tetragonal HfMn3Pt12 in P4/mmm, Mn_Pt⁰ (site 4 of 5), 32-atom supercell by GGA-PBEsol -> density of states within about 0.4 eV of the Fermi level 0.693 states/eV per atom, spin polarisation near the Fermi level 28.26 %, net spin moment of the cell 29.92 μB, largest spin moment on one atom 3.850 μB
hexagonal Ta4Al3 in P6/mmm, Ta_Al⁰, 28-atom supercell by r²SCAN -> density of states within about 0.4 eV of the Fermi level 0.644 states/eV per atom
La6AlSb2, (10-10) surface slab, ~7 Å thick, indexed on the ordered crystal's axes by r²SCAN -> work function 2.64 eV
trigonal BaOsCoO6 in P312 by GGA-PBEsol -> net magnetic moment 0.11 μB/atom
tetragonal SrCa2Pd2 in P4/mbm by GGA-PBEsol -> shear modulus (Hill average) 18.57 GPa, Young's modulus (Hill average) 48.62 GPa, elastic constant C11 67.63 GPa, elastic constant C12 30.82 GPa, elastic constant C13 34.83 GPa, elastic constant C33 49.48 GPa
monoclinic FePTe in P21/c by HSE06 -> calculated widest gap near the Fermi level 1.876 eV, calculated gap between filled and empty levels 1.876 eV
tetragonal MgTa2O6 in P42/mnm, Ru_Ta, 1 in every 8 substituted by PET-OMat-S (machine-learned potential) -> substitution energy 7.39 eV
monoclinic AuTe2Cl(010) surface in Cm, film thickness 6.0 Å by r²SCAN (remark: doubtful) -> density of states within about 0.2 eV of the Fermi level 0.317 states/eV per atom